| compound | symmetry | functional | result |
|---|---|---|---|
| trigonal Zn2Cd2Se2TeS | P3, #143 | DFT-PBEsol | crystal density 5.478 g cm⁻³; average nearest-neighbor distance ⟨dNN⟩ 2.473 angstrom; lattice parameter a 7.179 angstrom; cell length c 13.72 angstrom |
| cubic CoYS3 | Pm-3m, #221 | DFT-PBEsol | crystal density 4.742 g cm⁻³; average nearest-neighbor distance ⟨dNN⟩ 2.385 angstrom; lattice parameter a 4.405 angstrom; ⟨d⟩ from the Co site to its 6 NNs 2.202 angstrom |
| rhombohedral HTaO3 | R-3c, #167 | DFT-PBEsol | crystal density 8.577 g cm⁻³; average nearest-neighbor distance ⟨dNN⟩ 1.563 angstrom; lattice parameter a 4.648 angstrom; cell length c 14.28 angstrom; ⟨d⟩ from the H site to its 3 NNs 1.455 angstrom |
| orthorhombic CrMg2SeO8 | Amm2, #38 | DFT-PBEsol | crystal density 3.506 g cm⁻³; average nearest-neighbor distance ⟨dNN⟩ 1.715 angstrom; lattice parameter a 6.449 angstrom; unit-cell edge length b 5.456 angstrom; cell length c 8.280 angstrom; ⟨d⟩ from the Se site to its 4 NNs 1.665 angstrom |
| orthorhombic AlGaP2N4 | Pmm2, #25 | PBE+D3(BJ) | crystal density 4.039 g cm⁻³; average nearest-neighbor distance ⟨dNN⟩ 1.830 angstrom; lattice parameter a 3.347 angstrom; unit-cell edge length b 4.040 angstrom; cell length c 6.527 angstrom; ⟨d⟩ from the P site to its 3 NNs 1.899 angstrom |
| Ga3P2As | P3m1 | DFT-PBE | crystal density 4.400 g cm⁻³; average nearest-neighbor distance ⟨dNN⟩ 2.398 angstrom; lattice parameter a 3.949 angstrom; cell length c 9.673 angstrom; ⟨d⟩ from the Ga site to its 4 NNs 2.418 angstrom |
| orthorhombic AlGaCr4B4 | Cmmm, #65 | DFT-PBEsol | crystal density 6.236 g cm⁻³; average nearest-neighbor distance ⟨dNN⟩ 2.008 angstrom; lattice parameter a 2.907 angstrom; unit-cell edge length b 10.94 angstrom; cell length c 5.825 angstrom; ⟨d⟩ from the Cr site to its 6 NNs 2.157 angstrom |
| trigonal TaSi5C6 | P3m1, #156 | DFT (LDA) | crystal density 5.022 g cm⁻³; average nearest-neighbor distance ⟨dNN⟩ 1.899 angstrom; lattice parameter a 3.110 angstrom; cell length c 15.53 angstrom; ⟨d⟩ from the Ta site to its 4 NNs 2.049 angstrom |